DFT results

Task: estimate the DFT-PBEsol result for the band of the bend of OH bonded to Si (mixed with the Si-O stretch of OH bonded to Si; motion of the slab's own bonds; the higher in wavenumber of 2 such; one mode per cell) at the reacting site before the step O-MoOCl3* + NH3 → O-MoOCl2(NH2)* + HCl (earlier: MoOCl4 binds at O-H and loses Cl as HCl) on alpha-cristobalite SiO2 (101) surface carrying 4.9 × 10¹⁴ single silanols/cm² (in-plane cell area of 1.6 nm²) (remark: such values missed their lab check in r2SCAN+rVV10).
Answer: harm. freq. 942 cm^-1